First-principles data

Crystal & Symmetry & Functional & Result \\
\hline
MgIr3 & Cmmm, No. 65 & DFT-r2SCAN & unscreened plasma energy of free electrons 7.13 eV; least unscreened plasma energy over polarisations 6.27 eV; lowest plasmon 14.44 eV; plasmonic quality −ε1/ε2 at 633 nm 0.82; sunlight absorbed by an opaque piece 25 %; daylight through a 10 nm film 17 % \\
Mg4Ag15Ga & P4/mmm & DFT-r2SCAN & unscreened plasma energy of free electrons 7.72 eV; least unscreened plasma energy over polarisations 7.52 eV; lowest plasmon 7.43 eV; plasmonic quality −ε1/ε2 at 633 nm 4.6; sunlight absorbed by an opaque piece 14 %; daylight through a 10 nm film 53 % \\
SrLa3Zn4 & P4/mmm, No. 123 & DFT-r2SCAN & unscreened plasma energy of free electrons 3.63 eV; least unscreened plasma energy over polarisations 3.54 eV; lowest plasmon 11.54 eV; plasmonic quality −ε1/ε2 at 633 nm 0.25; sunlight absorbed by an opaque piece 37 %; daylight through a 10 nm film 23 % \\
LaCoPdAs2 & P4/nmm, No. 129 & DFT-r2SCAN & unscreened plasma energy of free electrons 3.96 eV; least unscreened plasma energy over polarisations 2.83 eV; lowest plasmon 15.86 eV; sunlight absorbed by an opaque piece 50 %; daylight through a 10 nm film 38 %; width of hyperbolic range 0.00 eV \\
WNi6Sb & Pmm2 & DFT-r2SCAN & unscreened plasma energy of free electrons 3.30 eV; least unscreened plasma energy over polarisations 2.77 eV; lowest plasmon 16.66 eV; sunlight absorbed by an opaque piece 39 %; daylight through a 10 nm film 14 %; width of hyperbolic range 0.00 eV \\
HfFe6Ge6-type LuV6Sn6 & - & DFT-r2SCAN & unscreened plasma energy of free electrons 2.06 eV; least unscreened plasma energy over polarisations 1.89 eV; lowest plasmon 16.89 eV; sunlight absorbed by an opaque piece 47 %; daylight through a 10 nm film 29 %; width of hyperbolic range 0.00 eV \\
Pt3Al5Si & C2/c, No. 15 & DFT-r2SCAN & unscreened plasma energy of free electrons 5.88 eV; least unscreened plasma energy over polarisations 5.66 eV; lowest plasmon 17.86 eV; plasmonic quality −ε1/ε2 at 633 nm 3.0; sunlight absorbed by an opaque piece 22 %; daylight through a 10 nm film 58 % \\
scandium monogermanide & Immm, No. 71 & DFT-r2SCAN & unscreened plasma energy of free electrons 3.10 eV; least unscreened plasma energy over polarisations 2.18 eV; lowest plasmon 16.05 eV; sunlight absorbed by an opaque piece 47 %; daylight through a 10 nm film 26 %; width of hyperbolic range 0.00 eV \\